DFT results

## Au₄AlGa₃O₈ [P1]
MACE-MPA-0 (machine-learned potential) results
remark: doubtful: it relaxed to a cell whose proportions differ from the given one's by over 8%
lowest ω_opt(Γ) (< 0 if imaginary): 31.90 1/cm

## YAlO₂S [P4mm], under biaxial strain of -1.2% in the (001) plane
HSE06 results
calculated electronic band gap: 4.68 eV

## cubic antiperovskite Ca3GeO [Pm-3m]
HSE12s results
remark: doubtful
median optical transition energy: 2.783 eV

## CsScMnI₆ [P312]
HSE06+BSE results
binding energy of the lowest Q = 0 exciton: 1.073 eV
lowest bright exciton energy: 2.448 eV